r2SCAN gives Pd<sub>5</sub>Zn<sub>2</sub>In (Pbam, #55) an electric field gradient (EFG) V<sub>zz</sub> at zinc nuclei of 1.38 ×10²¹ V/m², an asymmetry parameter of the electric field gradient at Zn of 0.51, a magnitude of the Zn quadrupole coupling constant of 4.07 MHz, a highest ν<sub>NQR</sub>(Zn) of 1.17 MHz, an electric field gradient (EFG) V<sub>zz</sub> at indium nuclei of -8.03 ×10²¹ V/m² and an asymmetry parameter of the electric field gradient at In of 0.61. r2SCAN gives Y2MgRu3 (P63/mmc) an electric field gradient (EFG) V<sub>zz</sub> at yttrium nuclei of -0.70 ×10²¹ V/m², an asymmetry parameter of the electric field gradient at Y of 0.00, an electric field gradient (EFG) V<sub>zz</sub> at magnesium nuclei of -2.09 ×10²¹ V/m², an asymmetry parameter of the electric field gradient at Mg of 0.00, a magnitude of the Mg quadrupole coupling constant of 10.0 MHz and a highest ν<sub>NQR</sub>(Mg) of 3.01 MHz. r2SCAN predicts that Fe<sub>2</sub>Co<sub>3</sub>Ir<sub>4</sub> (C2/m, #12) has an electric field gradient (EFG) V<sub>zz</sub> at iron nuclei of -2.75 ×10²¹ V/m² and an asymmetry parameter of the electric field gradient at Fe of 0.05. r2SCAN predicts that Ba<sub>3</sub>Mg<sub>4</sub>Au<sub>4</sub> (I-43m, #217) has an electric field gradient (EFG) V<sub>zz</sub> at barium nuclei of -9.29 ×10²¹ V/m², an asymmetry parameter of the electric field gradient at Ba of 0.00, a magnitude of the Ba quadrupole coupling constant of 53.0 MHz, a highest ν<sub>NQR</sub>(Ba) of 26.5 MHz, an electric field gradient (EFG) V<sub>zz</sub> at magnesium nuclei of -0.71 ×10²¹ V/m² and an asymmetry parameter of the electric field gradient at Mg of 0.00.